First-principles data

With r2SCAN+D4, we obtain for Bi<sub>4</sub>TeSe<sub>2</sub> [No. 166] a ρ of 8.26 g/cm3, an E<sub>compound</sub> − E<sub>competing</sub> phases of 26 meV atom⁻¹ and a density of states at the Fermi energy of 0.02 per eV per atom. Calculations on FeNiAl2 [Fm-3m] (no spin) with DFT (r2SCAN) yield a ρ of 6.08 g/cm3, an E<sub>coh</sub> per atom of 4.54 eV atom⁻¹ and a density of states at the Fermi energy of 0.57 per eV per atom. With DFT (r2SCAN), we obtain for the Pd-In-Bi compound Pd<sub>2</sub>InBi<sub>2</sub> [No. 123] a ρ of 10.52 g/cm3, an E<sub>compound</sub> − E<sub>competing</sub> phases of 37 meV atom⁻¹, an E<sub>coh</sub> per atom of 3.35 eV atom⁻¹ and a density of states at the Fermi energy of 0.29 per eV per atom. Calculations on ordered Cd<sub>0.5</sub>Zn<sub>0.5</sub>Cl<sub>2</sub> [No. 10] with r2SCAN+rVV10 yield a ρ of 3.60 g/cm3, an E<sub>compound</sub> − E<sub>competing</sub> phases of 16 meV atom⁻¹ and an E<sub>coh</sub> per atom of 2.79 eV atom⁻¹. With r2SCAN+rVV10, we obtain for Zr<sub>2</sub>BCl<sub>2</sub> [No. 164] a ρ of 4.56 g/cm3, an E<sub>compound</sub> − E<sub>competing</sub> phases of -70 meV atom⁻¹, an E<sub>coh</sub> per atom of 5.84 eV atom⁻¹ and a density of states at the Fermi energy of 0.22 per eV per atom. With DFT-PBE, we obtain for manganese oxide (Mn<sub>7</sub>O<sub>12</sub>) [No. 12] a ρ of 4.58 g/cm3, an E<sub>compound</sub> − E<sub>competing</sub> phases of 3 meV atom⁻¹ and an E<sub>coh</sub> per atom of 5.08 eV atom⁻¹. With r2SCAN+rVV10, we obtain for V<sub>2</sub>MgTe<sub>2</sub>Se [No. 40] a ρ of 5.76 g/cm3, an E<sub>compound</sub> − E<sub>competing</sub> phases of 50 meV atom⁻¹ and an E<sub>coh</sub> per atom of 4.10 eV atom⁻¹. Calculations on HfNbO4 [P-1] with r2SCAN+D4 yield a ρ of 7.74 g/cm3. Calculations on Bi5Br9F6 [P3] with DFT-PBE yield a ρ of 5.58 g/cm3, an E<sub>compound</sub> − E<sub>competing</sub> phases of 55 meV atom⁻¹ and an E<sub>coh</sub> per atom of 2.98 eV atom⁻¹. Calculations on InSr<sub>3</sub>GeI<sub>5</sub> [No. 156] with optB86b-vdW yield a ρ of 4.44 g/cm3 and an E<sub>compound</sub> − E<sub>competing</sub> phases of 78 meV atom⁻¹. Calculations on VCrTe<sub>2</sub>I [No. 62] with r2SCAN+rVV10 yield a ρ of 5.88 g/cm3, an E<sub>compound</sub> − E<sub>competing</sub> phases of 81 meV atom⁻¹ and an E<sub>coh</sub> per atom of 3.56 eV atom⁻¹. With DFT-PBE, we obtain for barium antimonide (Ba<sub>2</sub>Sb<sub>3</sub>) [No. 69] a ρ of 5.75 g/cm3, an E<sub>compound</sub> − E<sub>competing</sub> phases of 26 meV atom⁻¹, an E<sub>coh</sub> per atom of 3.22 eV atom⁻¹ and a density of states at the Fermi energy of 0.44 per eV per atom. With DFT (r2SCAN), we obtain for thallium lutetium fluoride (TlLuF<sub>4</sub>) [No. 140] a ρ of 8.02 g/cm3 and an E<sub>coh</sub> per atom of 5.18 eV atom⁻¹. Calculations on cesium potassium silver antimonide (CsK<sub>2</sub>Ag<sub>3</sub>Sb<sub>2</sub>) [No. 166] with r2SCAN+rVV10 yield a ρ of 5.09 g/cm3, an E<sub>compound</sub> − E<sub>competing</sub> phases of -20 meV atom⁻¹ and an E<sub>coh</sub> per atom of 2.64 eV atom⁻¹. Calculations on Cs2MgI2Br2 [I4/mmm] with r2SCAN+rVV10 yield a ρ of 4.26 g/cm3, an E<sub>compound</sub> − E<sub>competing</sub> phases of 7 meV atom⁻¹ and an E<sub>coh</sub> per atom of 3.09 eV atom⁻¹. Calculations on lanthanum magnesium manganese oxide (La<sub>2</sub>MgMnO<sub>6</sub>) [No. 148] with r2SCAN+U yield a ρ of 6.45 g/cm3.